Computed values

[r2SCAN+rVV10+SOC] CaPdRuGe2 (I-4m2), copper dopant on a palladium site, 1 in every 5 substituted: substitutional energy = 1.25 eV
[PBEsol] LaAlB2O6 (R-3): static dielectric constant = 15.9
[HSE06] Sc4Pd2NiZn (R-3m): calculated Eg = 0.00 eV
[r²SCAN] ScHf2B6 (P-31m), neutral boron vacancy defect, 27-site supercell (remark: doubtful): DOS near EF (about ±0.4 eV) = 0.256 states/eV per atom
[PBEsol] VPd2Ag (P4/mmm), (1 1 0) surface, 3.9 Å thin film: specific surface energy = 1.92 J/m^2
[PBEsol] MoFe2B4 (Immm): calculated Eg = 0.00 eV
[r²SCAN] RuC4O4 (Ibam), B substituting for C (site 1 of 2), 1 in 16 (remark: doubtful: the moment doesn't fit the electron count, so bands are partly filled on this k-mesh): total magnetization of the cell = 0.531 Bohr magnetons, maximum site-projected spin moment = 0.011 Bohr magnetons
[r²SCAN] ZrTiPd (I4mm): lattice parameter a = 3.192 Å, lattice constant c = 10.61 Å, D_calc = 7.540 g/cm³, average nearest-neighbour interatomic distance = 2.787 Å, min. internuclear distance = 2.712 Å
[HSE06] NaAg2AsO4 (I-42m), (1 0 0) surface, 12.3 Å thin film: average nearest-neighbour interatomic distance = 1.905 Å, extent of the slab's atomic coordinates along the surface normal = 11.75 Å, min. internuclear distance = 1.666 Å
[MACE-MPA-0 (machine-learned potential)] CoCu2 (Fm-3m): formation energy = 0.68 eV/atom
[HSE06] L12 MnPt3, aluminum dopant on a platinum site, 1 in every 24 substituted: DOS near EF (about ±0.4 eV) = 0.454 states/eV per atom, spin polarisation near the Fermi level = 5.88 %, maximum site-projected spin moment = 4.366 Bohr magnetons
[LDA] Rb2SrSn2Se4 (C2/m): calculated Eg = 0.64 eV
[PET-OMAD-S (machine-learned potential)] Sc2ZrGa2 (P4/mbm): formation energy = -0.52 eV/atom
[AM05] Rh4CoNi5 (C2/m) (remark: doubtful: it includes the strain energy of another functional's geometry): formation energy = 0.08 eV/atom
[vdW-DF] stannite-type Cu2ZnSiTe4, rhodium dopant on a copper site, 1 in every 10 substituted: calculated gap between the highest occupied and lowest unoccupied levels = 0.000 eV
[r²SCAN] Na2ThAs2 (P-3m1) (remark: doubtful): reciprocal of the direction-averaged inverse hole effective mass = 0.999 m_e
[r2SCAN-L] CsAsF4 (C2), (1 0 0) surface, 19.0 Å thin film: conduction band minimum below the vacuum level = 1.88 eV
[MACE-MPA-0 (machine-learned potential)] Y2CoAg (P4/mmm): elastic constant C44 = 29.36 GPa, νH = 0.308, vL (polycrystal) = 4.094 km s⁻¹, transverse wave speed cT in a polycrystalline solid = 2.158 km s⁻¹, elastic-constant Debye temperature TD = 257.2 K
[MACE-MPA-0 (machine-learned potential)] Zr4O (R-3), chlorine dopant on an oxygen site (site 1 of 2), 1 in every 6 substituted: substitutional energy = 4.63 eV
[PBEsol] Ru2IrSi3 (P4/mmm): formation energy = -0.59 eV/atom
[PBEsol] HfTi4Al2C3 (R3m): DOS near EF (about ±0.4 eV) = 0.353 states/eV per atom
[r²SCAN] NaLiMgCoF6 (R3): bulk modulus = 80 GPa
[r²SCAN] V14MoIr (P4/mmm), neutral antisite iridium on the vanadium sublattice (site 2 of 5), 32-site supercell: DOS near EF (about ±0.4 eV) = 1.134 states/eV per atom
[BLYP] TiIr2Ga (I4/mmm): DOS near EF (about ±0.2 eV) = 0.263 states/eV per atom, ⟨vF⟩ = 7.062 10⁵ m/s
[HSE06] IrPTe (P2_1/c): calculated largest gap near EF = 1.324 eV, calculated gap between the highest occupied and lowest unoccupied levels = 1.324 eV
[AM05] HfTi2C2N (I4mm): DOS near EF (about ±0.4 eV) = 0.266 states/eV per atom
[vdW-DF3-opt2] Ti2TaRh3 (P4/mmm), neutral antisite tantalum on the rhodium sublattice (next to 4 Rh, 4 Ta and 4 Ti), 24-atom supercell, elemental reference states (remark: doubtful: it includes the strain energy of another functional's geometry): energy of formation = 1.76 eV
[r²SCAN] Cs2TaClBr5 (I4mm), niobium dopant on a tantalum site, 1 in every 4 substituted: DOS near EF (about ±0.4 eV) = 0.804 states/eV per atom
[r²SCAN] PtSSe (Cm): calculated Eg = 0.26 eV
[r²SCAN] CsAcS2 (R3m), (11-20) surface, 4.4 Å thin film: ionization potential = 4.60 eV
[HSE06] HfZr4Ag (P4/mmm), neutral carbon in an interstitial position, 24-atom supercell, elemental reference states (remark: doubtful: it includes the strain energy of another functional's geometry): energy of formation = -2.20 eV
[HSEsol] Sn2PtSe6 (R-3), atomically thin sheet, 1L nanosheet (remark: doubtful): reciprocal of the direction-averaged inverse hole effective mass = 0.630 m_e